We ran r2SCAN on HSE06 geometries on Tc on Ti's site in rutile TiO2 (space group P42/mnm) (charge +1, spin 1, about C2 symmetry, nucleus: Ti with 6 O at 1.93 to 1.99 Å, 3.58 Å from the atom with the most spin, mean of 2 alike) (remark: not checked against measurements) and found that its quadrupole coupling eQVzz/h of ⁴⁷Ti is -16.7 MHz.